Calculated properties

When SrZnCdF₆ in No. 149 is calculated with r2SCAN meta-GGA (remark: without LO-TO splitting), the highest zone-center phonon frequency is 431 cm⁻¹.

When Ba2LaFeO6 in Fm-3m is calculated with PBEsol+U (remark: not the ground state), the lowest optical phonon at the zone centre (negative if imaginary) is 21.54 cm⁻¹.

We ran PET-MAD-S 1.6 (machine-learned potential) on Cu₂HgGeS₃Se in No. 8 and found that its volume is 20.7 Å³ per atom.

We ran DFT (PBEsol) on LuZnPO in No. 166 (-2.4% uniaxial strain along [1-100]) and found that its volume is 15.2 Å³ per atom.